Within r²SCAN+rVV10, monoclinic SrPuI₄ (space group C2/m) is found to have a principal EFG component V_zz at the Sr site of 0.87 ×10²¹ V/m², a η of the EFG at Sr of 0.55, a magnitude of the Sr quadrupole coupling constant of 6.45 MHz and a highest ν_NQR(Sr) of 1.05 MHz.